compound, case, theory, remark, electronic energy of the doublet relative to the quartet [eV]
gaseous Ti(NH2), name: amidotitanium, ωB97M-V//ωB97X-D3(BJ), "the doublet is spin-contaminated, so the true gap may differ much", 0.16